Q: What does r²SCAN+rVV10 give for the reaction [C4H7O2]* + MoO2Cl2 → Cl* + [C4H7O2]MoO2Cl* at a full inhibitor layer of butanoic acid (bound by nPrCOOH + OH* → C4H7O2* + H2O; 4.5 per nm²) on amorphous Al2O3 with 7.2 OH per nm² (1.11 nm² cell) (remark: an unconfirmed saddle; one patch of a glass that a learned potential made; the slab has a lower form)?
A: The qB(reacting Al, TS) from Bader charge analysis is 2.58 e, the qB(reacting O, TS) from Bader charge analysis is -1.30 e, the qB(reacting Mo, TS) from Bader charge analysis is 2.54 e and the qB(reacting Cl, TS) from Bader charge analysis is -0.60 e.

Task: estimate the r²SCAN+rVV10 result for the ligand transfer F* + HCl → Cl* + HF, which hands Cl to the added Al atom (originally bonded to 5 F) on α-AlF3(01-12) with one added AlF3 unit (1.92 nm² cell).
Answer: Bader charge of the reacting Al atom in the activated complex 2.63 e, Bader charge of the reacting F atom in the activated complex -0.78 e, Bader charge of the reacting H atom in the activated complex 0.58 e and Bader charge of the reacting Cl atom in the activated complex -0.63 e

Q: What does r²SCAN+rVV10 give for the reaction O-H* + O-AlCl2* → (O)2AlCl* + HCl (later ligand exchange; following O-H* + AlCl3 → O-AlCl2* + HCl; the grafted Al is bonded to one O and one OH of the surface) on amorphous SiO2 with a surface OH concentration of 4.1 per nm² (A = 1.45 nm² per surface cell) (remark: one patch of a glass that a learned potential made)?
A: The net charge of the reacting Al atom from Bader analysis of the transition state is 2.54 e and the net charge of the reacting Cl atom from Bader analysis of the transition state is -0.39 e.

Q: What does r²SCAN+rVV10 give for the reaction NH3(g) → NH2* + H* (dissociative adsorption; NH2 goes to the Al atom and H to the N atom) at two bonded surface atoms (bare Al and bare N) on bare AlN(10-10) surface (A = 1.23 nm² per surface cell)?
A: The net charge of the reacting Al atom from Bader analysis of the transition state is 2.51 e and the net charge of the reacting H atom from Bader analysis of the transition state is 0.48 e.